Compound, System, Method, Remark, ⁸⁹Y isotropic hyperfine coupling constant [MHz], ⁸⁹Y dipolar hyperfine coupling constant T (A∥ = A_iso + 2T) [MHz]
cubic Y2O3, "silicon on the yttrium site, charge 0, spin 1/2, on the Y site with 6 O at a mean 2.28 Å, about C1 symmetry, nucleus: Y with 6 O at 2.22 to 2.75 Å, 3.9 Å from the atom with the most spin", r²SCAN on HSE06 geometries, "hardly checked against measurements for such a metal; this charge is never the stable one; the orbital term is left out, and may be large; the isotropic part lacks core polarization", -67.2, -5.51